DFT results

Mn3Pd4Zn (I4/mmm) by N12 -> density of states within about 0.4 eV of the Fermi level 0.469 states/eV per atom, largest spin moment on one atom 3.790 μB
Ag2SnSe2Te(010) surface (Cmc2_1), 3.8 Å film by hybrid DFT (HSE06) -> mean distance to the nearest neighbour 2.545 Å, distance between the film's outermost nuclei 2.076 Å, shortest distance between two atoms 2.469 Å
alpha-BiFeO3, substitutional Rh on the Bi site (Rh_Bi), 1 in 8 by HISS -> calculated widest gap near the Fermi level 3.913 eV, calculated gap between filled and empty levels 3.913 eV, net spin moment of the cell 0.000 μB, largest spin moment on one atom 4.154 μB
IrBi2 (C2/m), (001) surface, 11.4 Å film by HISS -> density of states within about 0.2 eV of the Fermi level 0.368 states/eV per atom
CdSiAsP (I2_12_12_1), neutral P monovacancy (V_P), 32-atom cell, from the pure elements by SevenNet-l3i5 (machine-learned potential) -> formation energy 2.00 eV
Mg2YAu (F-43m) by DFT (r2SCAN) -> lattice constant a 6.984 Å
Mg2Ga2Al3 (C2/m) by DFT-PBEsol -> elastic Debye temperature 411.1 K
Nb3TeCl7 (P-3m1), isolated sheet, 1 layer by vdW-DF2 (remark: doubtful) -> electron affinity 4.97 eV